Calculated properties

Within PET-OMat-S (machine-learned potential), hexagonal YVN₂ (yttrium vanadium nitride) (space group P6₃/mmc, no. 194) (with the lattice vectors of YNbN₂) (remark: without LO-TO splitting) is found to have a top optical phonon of 552 cm-1.